First-principles data

bilayer of α-In2Se3-type Al2Se3 (fourfold side down) midway between AbBcA BaAcB and AbBcA CbBaC stacking, sites lettered from the bottom, anions in capitals by rev-vdW-DF2 (remark: not checked against measurements; rough, as the gap is nearly or fully closed; sensitive to the choice of valence shells) → stacking energy relative to AbBcA BaAcB 15.75 meV per unit cell, distance from the top atomic plane of the lower layer to the bottom atomic plane of the upper layer 3.369 Å